DFT results

Crystal & Method & Remark & Activation enthalpy at 298 K (from separated reactants, singlet path) [kJ/mol] \\
\hline
formation of IrH(CH₃)Cl(CO)₂ from IrCl(CO)₂ and CH₄ by gas-phase oxidative addition & PW6B95-D3(BJ)//ωB97X-D3(BJ) & the same calculation in ωB97M-V missed its lab check on activation energies & 43.6 \\